| Crystal | Symmetry | Case | Method | Remark | Result |
|---|---|---|---|---|---|
| Ni2Fe3Cr3C2 | P-4m2 | +1.6% uniaxial strain along [110] | DFT (PBEsol) | doubtful | a 3.743 Å; lattice parameter c 7.458 Å; calculated density 7.389 g cm⁻³; average nearest-neighbour interatomic distance 2.011 Å; shortest Ni–X distance (X in the first shell) 2.594 Å; longest center-to-vertex distance in the Ni coordination polyhedron 2.690 Å |
| BiSb3Te6 | R3m | - | PBE+D3(BJ) | - | a 4.303 Å; lattice parameter c 59.87 Å; calculated density 6.953 g cm⁻³; average nearest-neighbour interatomic distance 3.049 Å |